Relaxed structures from a DFT study of the reaction CH3OH* → CH3O* + H* on Mo(110) precovered with 5.3 Cl per nm²

They can include metastable forms and reference structures, such as a clean host or a free molecule. Learned potentials proposed many of the starting structures, and made any amorphous part.

A slab (Cl6Mo64), relaxed in rev-vdW-DF2 with the first 32 atoms held:
70
Lattice="10.9074 0 0 -3.6358 10.2836 0 0 0 25" pbc="T T F"
Mo 0 0 6
Mo 2.727 0 6
Mo 5.454 0 6
Mo 8.181 0 6
Mo -0.909 2.571 6
Mo 1.818 2.571 6
Mo 4.545 2.571 6
Mo 7.272 2.571 6
Mo -1.818 5.142 6
Mo 0.909 5.142 6
Mo 3.636 5.142 6
Mo 6.363 5.142 6
Mo -2.727 7.713 6
Mo 0 7.713 6
Mo 2.727 7.713 6
Mo 5.454 7.713 6
Mo 0.909 1.285 8.226
Mo 3.636 1.285 8.226
Mo 6.363 1.285 8.226
Mo 9.089 1.285 8.226
Mo 0 3.856 8.226
Mo 2.727 3.856 8.226
Mo 5.454 3.856 8.226
Mo 8.181 3.856 8.226
Mo -0.909 6.427 8.226
Mo 1.818 6.427 8.226
Mo 4.545 6.427 8.226
Mo 7.272 6.427 8.226
Mo -1.818 8.998 8.226
Mo 0.909 8.998 8.226
Mo 3.636 8.998 8.226
Mo 6.363 8.998 8.226
Mo -0.892 2.581 10.446
Mo 0.93 5.135 10.426
Mo -2.718 7.724 10.444
Mo -0.913 10.277 10.448
Mo 10.901 0.006 10.469
Mo 1.827 2.584 10.458
Mo 4.546 2.561 10.47
Mo 7.278 2.568 10.485
Mo -1.807 5.147 10.467
Mo 3.65 5.121 10.489
Mo 6.373 5.139 10.471
Mo 0.004 7.708 10.475
Mo 2.73 7.698 10.46
Mo 5.445 7.704 10.457
Mo 1.826 10.265 10.486
Mo 4.549 10.27 10.475
Mo 0.89 1.236 12.579
Mo 3.702 1.264 12.632
Mo 6.349 1.31 12.61
Mo 0.047 3.79 12.63
Mo 2.609 3.93 12.646
Mo 8.172 3.877 12.617
Mo -0.954 6.433 12.563
Mo 1.889 6.396 12.635
Mo 7.312 6.381 12.622
Mo 4.525 6.476 12.613
Mo 6.385 9.011 12.589
Mo 0.803 9.074 12.637
Mo 9.098 1.329 12.666
Mo 5.532 3.791 12.727
Mo -1.741 8.938 12.662
Mo 3.722 8.907 12.705
Cl 7.586 0.419 14.557
Cl 3.826 2.924 14.555
Cl 9.499 3.212 14.612
Cl 5.831 5.68 14.564
Cl 1.942 8.035 14.572
Cl -3.043 9.854 14.562
